Compound, Symmetry, System, Method, Remark, Result
La3LuO6, Pm, "neutral La vacancy (site 1 of 3), 30-atom cell", r2SCAN, -, calculated maximum gap around the Fermi energy 2.973 eV; calculated E_gap (HOMO-LUMO) 0.916 eV
trigonal BaMoWO6, P312, -, MACE-MPA-0 (machine-learned potential), -, V/N 16.5 Å3/atom
monoclinic Au2CuSn3, C2/m, "(100) face, 6.5 Å film", HSE06, doubtful: it includes the strain energy of another functional's geometry, surface energy γ 0.81 J/m2
cubic PdSeS, P213, -, WC, doubtful: it includes the strain energy of another functional's geometry, ΔH_mix relative to PdSe2 (Pa-3) and PdS2 (Pa-3) 18.16 meV per atom
BaCaZnBi2, Cmc21, -, PET-OMat-S (machine-learned potential), without LO-TO splitting, ω_max(Γ) 201 cm-1
tetragonal Cs2ClF, P4/mmm, -, r2SCAN, doubtful: the cell and its end members may not have kept one structure, ΔH_mix relative to CsF (Fm-3m) and CsCl (Fm-3m) 101.5 meV per atom
tetragonal Cu2InAlTe4, I-4, "(100) face, 9.1 Å film", r2SCAN, -, IP 4.86 eV
AgF, P63/mmc, "neutral Ag vacancy, 36-atom cell, F-rich", PET-MAD-S 1.6 (machine-learned potential), -, defect formation enthalpy ΔHf -1.66 eV
monoclinic CsZnBr3, C2/m, "(001) face, 17.4 Å film", HSE06, -, surface energy γ 0.05 J/m2
hexagonal TaMoRh3Co3, P-6m2, -, r2SCAN, -, density of states within about 0.4 eV of the Fermi energy 0.686 states/eV per atom; spin polarisation of the electronic states near the Fermi level -26.41 %; maximum atom-resolved spin moment 1.361 Bohr magnetons
trigonal Hf2CrB6, P-31m, -, optB86b-vdW, -, density of states within about 0.4 eV of the Fermi energy 0.273 states/eV per atom; spin polarisation of the electronic states near the Fermi level 41.89 %; maximum atom-resolved spin moment 1.908 Bohr magnetons
tetragonal BaSr2Zn, P4/mmm, "(110) face, 5.6 Å film", SOGGA, doubtful, density of states within about 0.2 eV of the Fermi energy 1.240 states/eV per atom
tetragonal VMo2, I4/mmm, "neutral interstitial H atom, 27-atom cell", r2SCAN, -, density of states within about 0.4 eV of the Fermi energy 0.515 states/eV per atom
hexagonal BeHfSi, P63/mmc, "(11-20) face, 7.4 Å film", r2SCAN, -, electron work function 4.68 eV
tetragonal HfZr3Pt4Pd8, I4/mmm, -, PET-OMAD-S (machine-learned potential), -, enthalpy of formation -0.95 eV atom⁻¹
monoclinic SrIrCuO5, C2/c, -, MACE-MPA-0 (machine-learned potential), -, V/N 13.2 Å3/atom
monoclinic YIrO4, P21/c, "(001) face, 7.2 Å film", r2SCAN, -, mean nearest-neighbor separation 1.967 Å; separation of the film's two opposite outermost atomic planes 6.305 Å; minimum nearest-neighbour distance 1.836 Å
rhombohedral BaLaNO, R3m, -, HSE06, -, electron effective mass 0.61 m₀
monoclinic ordered Sn0.5Ge0.5Se2, C2/c, "two-dimensional crystal, 2 layers", r2SCAN, -, electron affinity χ 5.54 eV
3R-gallium selenide, -, "Rh atom occupying a Ga lattice site (site 1 of 2), 1 in 14", r2SCAN+D3(BJ), -, unit-cell parameter a 3.774 Å; cell parameter along the c axis 23.74 Å; average distance from the dopant site to its 4 nearest neighbors 2.424 Å; relative change in volume per atom -0.523 %
monoclinic Ca4Zn3Cu3Al2, Pm, -, LDA, -, density of states within about 0.4 eV of the Fermi energy 0.475 states/eV per atom
Sr3ZrFe2O9, P-3m1, "neutral Sr vacancy (site 1 of 2), 45-atom cell, from the pure elements", HSE06, doubtful: it includes the strain energy of another functional's geometry, defect formation enthalpy ΔHf 9.49 eV
SnGe2, I41/amd, "(001) surface, 13.5 Å film, hydrogen-capped", LDA, -, surface energy referenced to the bulk and molecular H2 0.199 J/m2
tetragonal HfScMn4Al8, P4/mmm, -, r2SCAN, -, density of states within about 0.4 eV of the Fermi energy 0.497 states/eV per atom; spin polarisation of the electronic states near the Fermi level -14.25 %; maximum atom-resolved spin moment 2.987 Bohr magnetons
NiAs-type cobalt monoantimonide, -, "(11-20) face, 3.8 Å film", HSE06, -, calculated energy gap 0.00 eV
rhombohedral ordered Ga0.4Al0.6P, R3m, "(11-20) face, 7.7 Å film", HSEsol, -, calculated energy gap 1.96 eV
monoclinic Y3LuAs2SbBi, Pm, -, BEEF-vdW, doubtful: it includes the strain energy of another functional's geometry, ΔH_mix relative to Lu4As2SbBi (P2/m) and Y4As2SbBi (P2/m) 0.402 meV per atom
tetragonal Zr2VPdN, P4/mmm, "C atom occupying a N lattice site, 1 in 6", r2SCAN, "doubtful: the cells may be in different spin or electronic states, so their differences needn't come from the stated change", substitution energy E_sub 1.07 eV
cubic ZrNiCuZn, F-43m, "neutral missing Cu atom, 32-atom cell", r2SCAN, -, density of states within about 0.4 eV of the Fermi energy 0.689 states/eV per atom
rhombohedral Y8SiBi3Te4, R-3m, "neutral Y-on-Te antisite (site 1 of 2), 32-atom cell, from the pure elements", r2SCAN+rVV10, -, defect formation enthalpy ΔHf 5.63 eV
orthorhombic platinum silicide, -, "Bi atom occupying a Pt lattice site, 1 in 16", r2SCAN, -, density of states within about 0.4 eV of the Fermi energy 0.303 states/eV per atom
TiCoNiCu, F-43m, "Pt substituting for Ni, 1 in 8", PBEsol, -, density of states within about 0.4 eV of the Fermi energy 0.606 states/eV per atom